Simulation summary

Calculations on the (10-13) twin grain boundary in WC-structured WC with RPBE (remark: not checked against measurements) yield a specific grain boundary energy of 2.585 J m⁻².

With RPBE//rev-vdW-DF2, we obtain for H2 adsorbed on Ru(0001) precovered with 5.9 I per nm² (1.02 nm² cell) (remark: the same calculation in rev-vdW-DF2 missed its lab check on clean surfaces; it may split as it lands) a weakening of adsorption relative to the clean surface (positive if weaker) of 0.10 eV.